First-principles data

WC predicts that cubic RuTlCsF6 (F-43m) has a calculated bandgap energy of 0.00 eV.
r²SCAN gives GaBP2 (P3m1) (-0.8% biaxial strain in the (11-20) plane) a calculated bandgap energy of 0.23 eV.
HSE06 predicts that tetragonal CoNi6Si7 (P4/mmm) (-1.5% biaxial strain in the (100) plane) has a calculated bandgap energy of 0.00 eV.
B1WC predicts that orthorhombic CCl2F2 (Fdd2) has a calculated bandgap energy of 7.48 eV.